Calculations on C substituting for N (site 1 of 4) in Hf5Zr3N8 in P2/m (12.5% C) with LDA yield a mean density of states in a window of roughly ±0.4 eV centred on EF of 0.278 states/eV per atom. Calculations on NiCu₃ in R3̄m with MS-B86bl yield a mean density of states in a window of roughly ±0.4 eV centred on EF of 0.626 states/eV per atom. With r2SCAN, we obtain for Nb₁₄WZn in P4/mmm a mean density of states in a window of roughly ±0.4 eV centred on EF of 1.029 states/eV per atom. Calculations on scandium incorporated on the titanium sublattice (ScTi) (site 1 of 3) in Ti₅Ge in C2/m (1 out of 30) with r2SCAN+SOC yield a mean density of states in a window of roughly ±0.4 eV centred on EF of 1.127 states/eV per atom. With HSE06, we obtain for MgAg₆Bi in P6̄m2 a mean density of states in a window of roughly ±0.4 eV centred on EF of 0.300 states/eV per atom. With PBEsol, we obtain for tin incorporated on the platinum sublattice (SnPt) in CuAu-I-type PtMn (1 out of 16) (remark: doubtful: the run may have ended in a false, metastable or unconverged electronic or spin state) a mean density of states in a window of roughly ±0.4 eV centred on EF of 0.519 states/eV per atom and a largest atomic spin magnetic moment of 3.497 μ_B. With BLYP, we obtain for Zr₂GaSeS₃ in C2/m a mean density of states in a window of roughly ±0.4 eV centred on EF of 0.335 states/eV per atom. Calculations on MgLaAg₂ in P6₃/mmc with WC yield a mean density of states in a window of roughly ±0.4 eV centred on EF of 0.720 states/eV per atom. Calculations on ordered LaSe₀.₅S₀.₅ in P4/mmm with LDA yield a mean density of states in a window of roughly ±0.4 eV centred on EF of 0.574 states/eV per atom. Calculations on aluminum incorporated on the gallium sublattice (AlGa) in TiIr₂Ga in P4/mmm (1 out of 8) with r2SCAN yield a mean density of states in a window of roughly ±0.4 eV centred on EF of 0.446 states/eV per atom. Calculations on selenium incorporated on the arsenic sublattice (SeAs) in ordered ScAs₀.₅Sb₀.₅ in P4/mmm (1 out of 8) with PBEsol yield a mean density of states in a window of roughly ±0.4 eV centred on EF of 0.204 states/eV per atom. Calculations on Hf6C5O in C2/m with r2SCAN yield a mean density of states in a window of roughly ±0.4 eV centred on EF of 0.184 states/eV per atom. With WC, we obtain for HfTi4W in Cmmm a mean density of states in a window of roughly ±0.4 eV centred on EF of 1.456 states/eV per atom and an energy of mixing ΔE_mix (reference states: Ti₅W and Hf₅W, both in space group Cmmm) of 8.394 meV/atom. Calculations on SnTe in P-3m1 with optPBE-vdW yield a mean density of states in a window of roughly ±0.4 eV centred on EF of 0.208 states/eV per atom. With r2SCAN, we obtain for vanadium incorporated on the molybdenum sublattice in Sr₂FeMoO₆ in I4/m (1 out of 4) a mean density of states in a window of roughly ±0.4 eV centred on EF of 0.164 states/eV per atom, a spin polarization near EF of -99.08 %, a net μ_spin per cell of 17 μ_B and a largest atomic spin magnetic moment of 3.892 μ_B. With PBEsol, we obtain for silver incorporated on the iron sublattice (AgFe) (site 2 of 6) in MnFe₉CoPt in P4mm (1 out of 18) a mean density of states in a window of roughly ±0.4 eV centred on EF of 1.049 states/eV per atom, a spin polarization near EF of -7.07 % and a largest atomic spin magnetic moment of 2.726 μ_B.